Calculated properties

formula & case & functional & remark & net GPC (Ni, 200 °C) [atoms/nm²] & net GPC (Si, 200 °C) [atoms/nm²] \\
\hline
sequential thermal exposure of Ni/Si-terminated NiSi(010) (axes b < a < c) to Ni(CO)4 and then Si2H6 for NiSi ALD & doses: 10 Pa for 2 s then 100 Pa for 10 s, with 5 s purges & a mean-field microkinetic model on optB88-vdW//rev-vdW-DF2 (worse than guessing on published processes) & this model missed its lab check; growth from the precursor alone may be false; the model has no sink for the precursor's carbon, so any that stays limits growth; saturation is unsure, as dense layers rebuild the surface; unlimited, CVD-like growth from an endless supply of gas, off the film's composition, with solid C favoured; not yet steady & 100 & 210 \\